Computed values

Compound	Space group	Case	Functional	Average DOS within approximately ±0.4 eV of the Fermi level [states/eV per atom]
Ta4Te5S3	Pm	-	OFR2	0.570
Y2Ir3Si5	C2/c	Pb at the Si position (site 1 of 3), 1 in 20	optPBE-vdW	0.349